Calculated properties

HSE06 hybrid DFT run on Cu3MgFe2O8 (C2/m), temperature: 300 (remark: without scattering by spins) finished: lattice thermal conductivity in its best direction at 300 K by the Boltzmann equation in HSE06 = 27.32 W/(m K), mean lattice thermal conductivity with one isotope of each element at 300 K by the Boltzmann equation in HSE06 = 24.85 W/(m K), lattice thermal conductivity along a at 300 K by the Boltzmann equation in HSE06 = 22.32 W/(m K), lattice thermal conductivity along b at 300 K by the Boltzmann equation in HSE06 = 27.32 W/(m K), lattice thermal conductivity along c at 300 K by the Boltzmann equation in HSE06 = 24.99 W/(m K)
HSE06 hybrid DFT run on double perovskite Ba2InTaO6 finished: lattice thermal conductivity in its best direction at 300 K by the Boltzmann equation in HSE06 = 5.56 W/(m K)